Calculated properties

formula, space group, theory, result
C12H30Cl3CoN6, "R-3, no. 148", r2SCAN+rVV10, 2p orbital population per C atom (occupied states) 2.9; centre of gravity of the occupied C 2p states with respect to the top of the valence band -5.68 eV; 3p orbital population per Cl atom (occupied states) 5.7; centre of gravity of the occupied Cl 3p states with respect to the top of the valence band -0.92 eV
Cu3(AsF6)F6, "Im-3m, no. 229", DFT-r2SCAN, mean Bader atomic volume of copper 8.0 Å^3; mean Bader atomic volume of arsenic 5.0 Å^3; mean Bader atomic volume of fluorine 14.5 Å^3
CaRh2Sn4, "Pnma, no. 62", DFT-r2SCAN, Bader partial charge averaged over Ca sites 1.35 e; Bader partial charge averaged over Rh sites -1.07 e; Bader partial charge averaged over Sn sites 0.20 e
CrBrF6, "P21, no. 4", r2SCAN+rVV10, Br–F nearest-neighbor distance 1.77 Å; Cr–F nearest-neighbor distance 1.89 Å
ZrFe4Ag, "F-43m, no. 216", DFT-r2SCAN, "ε″ (interband, 0.5 eV) 67; ε″ (interband, 0.75 eV) 73; ε″ (interband, 1 eV) 54; ε″ (interband, 1.25 eV) 42; ε″ (interband, 1.5 eV) 32; ε″ (interband, 2 eV) 21"
TiNbO4, "P21/c, no. 14", r2SCAN+U, valence-band separation Ev1 − Ev2 within the VBM spin channel 0.00 eV
LaCu2SnSb, "P4/nmm, no. 129", DFT-r2SCAN, calculated band gap 0.00 eV
HfPdSb, "Pnma, no. 62", DFT-r2SCAN, ρ × λ (worst axis) 48.2 ×10⁻¹⁶ Ω m²
Ca5TaN5, Pbcm, r2SCAN shifted to the HSE06 gap, "n∞ 2.31; high-frequency dielectric constant 5.33; RI at 589 nm 2.45; birefringence in the long-wavelength limit 0.034; Δn at 589 nm 0.064; E_onset (direct absorption, α = 1/μm) 2.83 eV"
MgAg2, "I4/mmm, no. 139", DFT-r2SCAN, 4d orbital population per Ag atom (occupied states) 9.9; occupied Ag 4d band center relative to the Fermi level -5.09 eV
WP2O7, "P21, no. 4", r2SCAN+U, valence-band effective DOS at room temperature 4.9e+20 cm^-3; valence-band separation Ev1 − Ev2 within the VBM spin channel 0.00 eV; separation of the valence-band edges of the two spin channels 2.11 eV
CsLiN2H4S2O6, "P-1, no. 2", DFT-r2SCAN, bulk modulus 19 GPa
Mg6Au5, Immm, DFT-r2SCAN, DOS at EF with SOC 0.31 per eV per atom
ScHfRuAl, P4mm, DFT-r2SCAN, 3p orbital population per Al atom (occupied states) 2.4; occupied Al 3p band center relative to the Fermi level -3.05 eV
Ta2W2Ru, "I4/mmm, no. 139", DFT-r2SCAN, 5d orbital population per Ta atom (occupied states) 3.8; occupied Ta 5d band center relative to the Fermi level -3.37 eV; 5d orbital population per W atom (occupied states) 5.0; occupied W 5d band center relative to the Fermi level -3.12 eV; 4d orbital population per Ru atom (occupied states) 7.3; occupied Ru 4d band center relative to the Fermi level -3.70 eV
Ca3EuZr4O12, "Pm, no. 6", DFT-r2SCAN, mean Bader atomic volume of calcium 11.9 Å^3; mean Bader atomic volume of europium 16.8 Å^3; mean Bader atomic volume of zirconium 10.0 Å^3; mean Bader atomic volume of oxygen 14.1 Å^3